## diamond cubic Si in Fd-3m, Sb on Si's site next to interstitial Cl, net spin 0 μB at charge +2 and 1 μB at charge +1
r2SCAN meta-GGA results
remark: one charge is never the lowest (negative U); the pair isn't bound at some charges; this method missed its lab check
(2+/+) double donor level above the valence band: 0.41 eV
(2+/+) double donor level below the conduction band: 0.37 eV

## ZnTe, C dopant on a Te site
r2SCAN+rVV10 with HSE06 band edges results
remark: spin-orbit coupling matters here, and is left out; a charge may not be stable
(0/−) acceptor level above the valence band: 0.18 eV
(0/−) acceptor level below the conduction band: 2.15 eV
(−/2−) double acceptor level above the valence band: 0.40 eV
(−/2−) double acceptor level below the conduction band: 1.93 eV